First-principles data

HgMg4Se2Te3 [R3m] was studied in r2SCAN, where its conduction-band effective mass equals 0.15 m₀.
Within optB86b-vdW, HfNiSi2 [Pmn21] (remark: doubtful: it includes the strain energy of another functional's geometry) is found to have an E_form of -0.6 eV atom⁻¹.
Within PET-OMat-S (machine-learned potential), Sm₂NiSnO₆ [P4/mmm, no. 123] is found to have a cell volume per atom of 13 Å³/atom.
Within r²SCAN+SOC, NbRh [Pmma] is found to have a near-Fermi-level density of states (DOS, window half-width ≈ 0.4 eV) of 0.863 states/eV per atom.
Cu₂GeS₂Te [Imm2, no. 44] was studied in WC, where its min. optical phonon freq. at Γ (imag. as negative) equals 63.04 cm-1.
Within HSE06+D3(BJ), TiNb3S8 [P-3m1] (remark: doubtful: it includes the strain energy of another functional's geometry) is found to have an E_form of -1.3 eV atom⁻¹.
Within LDA (VWN), Ca₂Co₃Cd [R-3m, no. 166] (spin-parallel state) is found to have a near-Fermi-level density of states (DOS, window half-width ≈ 0.2 eV) of 0.888 states/eV per atom, a spin polarization P close to the Fermi level of -51.30 % and a largest atomic spin magnetic moment of 1.233 μB.
Within PBEsol, Ag₂FeSiS₄ [Pc, no. 7] (spin spiral with a rotation angle of 90°) is found to have a magnetic moment per atom of 0.0 μB/atom.
CsNaI₂O₆ [Pm, no. 6] was studied in DD-RSH-CAM, where its absorption edge at α = 10 μm⁻¹ equals 6.539 eV, its reflectance R at λ = 589 nm equals 6.925 %, its n at 589 nm equals 1.714, its absorption index k at 589 nm equals 0.000, its n at 193 nm equals 2.187 and its absorption index k at 193 nm equals 0.107.
BaPbIrGe2 [I4mm] was studied in r2SCAN, where its theoretical energy gap equals 0.0 eV.
A15-type V₃Ge (+1.5% strain applied along the [110] axis) was studied in LDA, where its near-Fermi-level density of states (DOS, window half-width ≈ 0.2 eV) equals 1.558 states/eV per atom.
MnGa2Al6 [P-62m] (P-62m order with 67% unlike pairs) was studied in SOGGA (remark: not the ground state; doubtful), where its cell volume per atom equals 15 Å³/atom.
Within vdW-DF-cx, Sr₂Bi₂O₇ [C2/m, no. 12] (remark: doubtful) is found to have a directionally averaged hole effective mass (harmonic mean) of 2.311 m₀.
V3Ta5 [P4/mmm] was studied in HSE06, where its near-Fermi-level density of states (DOS, window half-width ≈ 0.2 eV) equals 1.218 states/eV per atom.
Within PBEsol, Hf₂Ni₃Si₄ [P-3m1, no. 164] is found to have a reflectance R at λ = 589 nm of 51.81 %, a n at 589 nm of 4.118, an absorption index k at 589 nm of 2.826, a n at 193 nm of 1.468 and an absorption index k at 193 nm of 2.690.
ScRhIn₅ [P4/mmm, no. 123] was studied in LDA, where its near-Fermi-level density of states (DOS, window half-width ≈ 0.2 eV) equals 0.350 states/eV per atom.